Calculated properties

optB88-vdW//rev-vdW-DF2 gives SiCl₂N(C(CH₃)(NCH(CH₃)₂))(CH(CH₃)₂)* → SiClN(C(CH₃)(NCH(CH₃)₂))(CH(CH₃)₂)* + Cl* on the Co/Si-terminated CoSi₂(110) surface (remark: the same calculation in rev-vdW-DF2 missed its lab check; the saddle has no imaginary mode on a rigid slab) an activation energy (Ea) relative to the adsorbed reactant state of 0.34 eV. rev-vdW-DF2 gives RuCpEt(CO)2 adsorbed on bare Mo(110) (coverage 0.89 per nm², intact) (remark: the same calculation in r2SCAN+rVV10 missed its lab check) a ΔE_ads (negative means binding) of -3.88 eV. ωB97M-V/SMD//B3LYP-D4 gives the first transition state in the aqueous cleavage of the Si-N bond of Si(SiH3)(NH2)2-NHSiH3 (a cluster model of silicon-rich nitride) by HF (3 further explicit waters, etchant at 1 mol/L, associative path; at this point: Si-F forms) a Wiberg bond index (WBI) for the Si-N bond to the departing group of 0.81, an IAO-derived charge of the silicon center of 1.37 e, an IAO-derived partial atomic charge on the N being displaced of -1.17 e and a Wiberg index of the developing Si···F bond of 0.20. LAK on r2SCAN geometries gives an O atom (bonded to 1 In, 1 Ga and 2 Zn at 1.85 to 2.20 Å) in non-crystalline In–Ga–Zn oxide with [In]:[Ga]:[Zn] = 1:3:6 (defect-free, melt-quenched sample 2) (remark: such values missed their lab check; a learned potential made the glass) a ¹⁷O NMR quadrupolar coupling parameter C_Q of -3.01 MHz.